Computed values

HISS predicts that an O vacancy with Mg in place of Hf beside it near the interface of monoclinic HfO2(001) on amorphous SiO2 (distance to interface 1 = 0.2 Å, in m-HfO₂) (remark: one site in one model; the defect moves or rebonds away from this site; a nearby site is lower; a lower state of another sort isn't counted; a hybrid's energy for a metal is a doubtful reference; not checked against measurements) has a passivation reaction energy (negative if exothermic) exchanging atoms with hcp Mg and hcp Hf (Fermi level at mid-gap of monoclinic HfO2) of 6.19 eV.